First-principles data

HCHO coadsorbed with acac on Mo(110) (acac preadsorbed at 2.3 nm⁻²), 1.75 nm² cell, acac: acetylacetonate | rev-vdW-DF2 (remark: the layer has a lower arrangement that the search missed) | nearest-neighbour C_ads–Mo_surf distance: 2.30 Å | nearest-neighbour H_ads–Mo_surf distance: 2.08 Å | nearest-neighbour O_ads–Mo_surf distance: 2.12 Å | longest C-H bond length in the adsorbate: 1.15 Å | intramolecular C–O bond length of the adsorbed species: 1.43 Å